Computed values

Ge5Si [P3m1], +2% biaxial strain in the (0001) plane by DFT-PBEsol => lowest zone-centre optic mode frequency (negative when imaginary) 54.95 1/cm
PbSi$_{5}$C$_{2}$Ge$_{4}$ [Cm] by GFN1-xTB (tight binding) => lowest zone-centre optic mode frequency (negative when imaginary) 61.33 1/cm
MgC$_{2}$ (magnesium dicarbide) [I4/mmm] by DFT-PBE => lowest zone-centre optic mode frequency (negative when imaginary) 123.2 1/cm, mean electronic dielectric constant ε$_{∞}$ 4.401
ordered MgS$_{0.5}$Te$_{0.5}$ [P3m1] by PET-OMat-S (machine-learned potential) => lowest zone-centre optic mode frequency (negative when imaginary) 59.42 1/cm
O3-NaCoO2 [R-3m] by DFT-PBEsol => lowest zone-centre optic mode frequency (negative when imaginary) 198.8 1/cm
ordered ZnS$_{0.4}$Se$_{0.4}$Te$_{0.2}$ [I-4m2], +2% [001] uniaxial strain by DFT-PBEsol => lowest zone-centre optic mode frequency (negative when imaginary) 40.44 1/cm
Sn$_{2}$Au [Fm-3m] by PET-MAD-S 1.6 (machine-learned potential) => lowest zone-centre optic mode frequency (negative when imaginary) 109.2 1/cm
MoNb5N6 [P-6m2] by PET-OMat-S (machine-learned potential) => lowest zone-centre optic mode frequency (negative when imaginary) 87.65 1/cm
TaNbBi2 [Imm2] by DFT-PBEsol => lowest zone-centre optic mode frequency (negative when imaginary) 81.74 1/cm
ReO3-type tungstic oxide, uniaxial strain ∥ [001]: +2%, transverse dimensions constant by DFT-PBE => lowest zone-centre optic mode frequency (negative when imaginary) -390.1 1/cm
MgSrCl$_{4}$ [R-3m] by PET-MAD-S 1.6 (machine-learned potential) => lowest zone-centre optic mode frequency (negative when imaginary) -135.7 1/cm
ordered PtPdGe$_{0.5}$Si$_{1.5}$ [Pm] by PET-OMAD-S (machine-learned potential) => lowest zone-centre optic mode frequency (negative when imaginary) 59.81 1/cm